Calculated properties

At the LAK ΔSCF on r2SCAN geometries level, a Si atom (bonded to 3 O at 1.63 to 1.65 Å and 1 N at 1.69 Å; bonded to the added N; 2.9 Å into the amorphous SiO2 from the electrode's outer plane) at interstitial N (2.0 Å into the amorphous SiO2 from the electrode's outer plane) in a stack of TaN(001)/amorphous SiO2/TaN(001) with an excess of 4.0 O atoms nm⁻² (remark: atoms' shifts narrowly missed their lab check; one small model of the interface; atoms move off their sites; the oxide's binding energies are probably too high) shows a core-level Si 2p binding energy (from the Fermi level, calibrated to one measured line) of 102.15 eV.